Simulation summary

Na2RbPS4 [I-42m] was studied in GGA-PBEsol, where its Debye temperature (elastic) equals 229.2 K.